Computed values

formula  symmetry  case  method  remark  result
LiNi5Sn3  P6322  (10-10) surface  RPBE  on (10−10), C next to Ni, O to Li, Ni and Sn  dissociative adsorption barrier of gas-phase CO2 (RPBE) 0.54 eV; RPBE energy barrier for CO2 dissociation from the molecularly adsorbed state 0.73 eV; RPBE transition-state energy for CO2 dissociation 0.54 eV; RPBE energy of CO2 fragments coadsorbed on neighboring sites 0.26 eV
V2S3 (vanadium sesquisulfide)  P2_1/m  (10-1) facet  RPBE  on (10−1), nearest to V  dissociative adsorption barrier of gas-phase CO2 (RPBE) 2.38 eV; RPBE transition-state energy for CO2 dissociation 2.38 eV
Ba2 In2 Pd3 Pt1 Tl2(100)  Pm  -  RPBE  on the PdIn side of (100), C next to Pt, O to Ba  dissociative adsorption barrier of gas-phase CO2 (RPBE) 0.050 eV; RPBE transition-state energy for CO2 dissociation 0.05 eV
Au3 Cu6 Pt3 Y1(001)  Imm2  -  RPBE  on the YPt2Au2 side of (001), C next to Pt, O to Pt and Y  dissociative adsorption barrier of gas-phase CO2 (RPBE) 0.66 eV; RPBE energy barrier for CO2 dissociation from the molecularly adsorbed state 1.13 eV; RPBE transition-state energy for CO2 dissociation 0.66 eV; RPBE energy of CO2 fragments coadsorbed on neighboring sites 0.19 eV
Ga1 Ni20 V6 Zn1(001)  P2_1/m  -  RPBE  on (001), next to Ni  dissociative adsorption barrier of gas-phase CO2 (RPBE) 0.95 eV; RPBE transition-state energy for CO2 dissociation 0.95 eV
Pd12 Ta1(110)  Im-3  -  RPBE  on the first side of (110), C next to Pd, O to Pd and Ta  dissociative adsorption barrier of gas-phase CO2 (RPBE) 0.92 eV; RPBE transition-state energy for CO2 dissociation 0.90 eV; RPBE energy of CO2 fragments coadsorbed on neighboring sites -0.09 eV
NiZn2  P-3m1  (01-11) surface  RPBE  on (01−11), nearest to Ni  dissociative adsorption barrier of gas-phase CO2 (RPBE) 0.94 eV; RPBE energy of CO2 fragments coadsorbed on neighboring sites -0.27 eV